Simulation summary

bare Ru(0001) surface, reaction Hf(NMe2)4 → C8H23HfN4* + H* (by C-H scission; Hf(NMe2)4 = tetrakis(dimethylamido)hafnium) at a full inhibitor layer of butanoic acid (bound by nPrCOOH → C4H7O2* + ½ H2; 6.3 per nm²), less one molecule per cell,, surface cell area 1.57 nm² / optB88-vdW//r²SCAN+rVV10 (remark: not checked against measurements; a product has no bond to the surface, and might desorb) / final-state energy with products adsorbed, relative to reactants at infinite separation: 0.58 eV
amorphous InGaZnO4 quenched at 270 K/ps, In atom (bonded to 6 O at 2.15 to 2.35 Å), non-defective cell, melt-quench realization 5 / r²SCAN with semicore states (remark: such values missed their lab check, which had only other elements; a learned potential made the glass) / C_Q (e²qQ/h) of ¹¹⁵In: -163 MHz